First-principles data

Within r2SCAN+rVV10, one Ru ad-atom on Ru(0001), θ_N = 1/4 (remark: not checked against measurements; functionals disagree on its spin; the slab's magnetism may be an artefact; the added element's arrangement is assumed) is found to have a minimum activation energy for surface diffusion by hopping of 0.256 eV.

Within DFT-PBEsol, a single Mo adatom on 1 ML pseudomorphic Ru/Rh(111) (remark: not checked against measurements; the added element's arrangement is assumed) is found to have a minimum activation energy for surface diffusion by hopping of 0.504 eV.

Within r2SCAN+rVV10, a lone Ni ad-atom on Cu(100) (remark: this method missed its lab check on barriers) is found to have a minimum activation energy for surface diffusion by hopping of 0.678 eV and an E_a for exchange with a surface atom of 0.823 eV.

Within RPBE, a lone C ad-atom on Co(0001) (remark: the same calculation in r2SCAN+rVV10 missed its lab check on barriers; a lower route may have been missed) is found to have a minimum activation energy for surface diffusion by hopping of 0.279 eV.

Within DFT-PBEsol, a single W adatom on W(110) with Mg in a quarter of its top layer (remark: not checked against measurements; the added element's arrangement is assumed) is found to have a minimum activation energy for surface diffusion by hopping of 2.817 eV and an E_a for exchange with a surface atom of 2.480 eV.

Within r2SCAN+rVV10, a lone Mo adatom on Mo(110) capped with one pseudomorphic Pd monolayer (remark: not checked against measurements; functionals disagree on its spin; the added element's arrangement is assumed) is found to have a minimum activation energy for surface diffusion by hopping of 0.309 eV and an E_a for exchange with a surface atom of 0.754 eV.

an isolated Ir adatom on Ta(110) under 3% biaxial tensile strain was studied in DFT-PBEsol (remark: not checked against measurements), where its minimum activation energy for surface diffusion by hopping equals 0.861 eV.

Within RPBE, a lone Co ad-atom on Ag(111) (remark: the same calculation in r2SCAN+rVV10 missed its lab check on barriers) is found to have a minimum activation energy for surface diffusion by hopping of 0.047 eV.